Computed values

Eu2Tl3In [P3m1, no. 156] by r2SCAN → electric field gradient (EFG) Vzz at indium nuclei 3.79 ×10²¹ V/m², indium electric field gradient (EFG) asymmetry parameter 0.08, size of the In NMR quadrupolar coupling CQ 70.7 MHz, highest zero-field quadrupole resonance frequency of the In nuclei 11.8 MHz
Ba5SnS6 [C2/m, no. 12] by r²SCAN+SOC → spin splitting of the valence band 0.00 meV, k-linear spin-splitting coefficient of the valence band 0.00 eV Å, SOC-induced conduction-band spin splitting 0.00 meV, CB spin-splitting coefficient α 0.00 eV Å
Pt5Al2Ge [Pbam, no. 55] by r2SCAN → ε′(633 nm) -1.6, Im(ε) at 633 nm 21
meridianiite-type MgCrO4·11H2O by r²SCAN+rVV10 → electric field gradient (EFG) Vzz at chromium nuclei 0.84 ×10²¹ V/m², chromium electric field gradient (EFG) asymmetry parameter 0.30, size of the Cr NMR quadrupolar coupling CQ 3.05 MHz, highest zero-field quadrupole resonance frequency of the Cr nuclei 1.55 MHz
V2Pd6Cu [Fmmm, no. 69] by r2SCAN → V 3d orbital occupancy per atom 3.7, vanadium 3d band centre (filled states only, Fermi level at zero) -2.23 eV, Pd 4d orbital occupancy per atom 9.3, palladium 4d band centre (filled states only, Fermi level at zero) -3.21 eV, Cu 3d orbital occupancy per atom 9.7, copper 3d band centre (filled states only, Fermi level at zero) -2.85 eV
ThTiSi3 [P63/mmc, no. 194] by r2SCAN → ε′(633 nm) 6.4, Im(ε) at 633 nm 25
Rb2BaMo2O8 [R-3m] by r2SCAN → density of states effective mass for electrons 6.2 mₑ, effective density of states for electrons at T = 300 K 3.9e+20 cm⁻³, energy difference between the first and second conduction bands 0.11 eV, effective mass of holes 7.0 mₑ, valence band DOS mass 7.6 mₑ, effective density of states in the valence band at 300 K 5.3e+20 cm⁻³
K4IrH6 [Im-3m, no. 229] by r2SCAN → mean imaginary part of the interband dielectric function from 800 to 2500 nm 2.5
Ag2MnO2(PO4) [C2/m, no. 12] by r²SCAN+U → net magnetic moment μ 0.20 μB/atom
BaIr2Zn [R-3m, no. 166] by r2SCAN → unscreened free-carrier plasma energy ħω_p 2.46 eV, lowest of the three principal unscreened plasma energies 1.16 eV, first (lowest) plasmon energy 6.36 eV, opaque-surface solar absorptance α_sol 47 %, T_vis of a 10 nm film 39 %, width of the hyperbolic frequency range 0.18 eV
MgMnInS4 [Imma, no. 74] by r2SCAN → nearest-neighbour Mn–S distance 2.42 Å, nearest-neighbour Mg–S distance 2.45 Å, nearest-neighbour In–S distance 2.60 Å
LiBa4Bi3O12 [Im-3m] by r2SCAN → O 2p orbital occupancy per atom 5.1, mean energy of the filled oxygen 2p states measured from the valence band edge -1.52 eV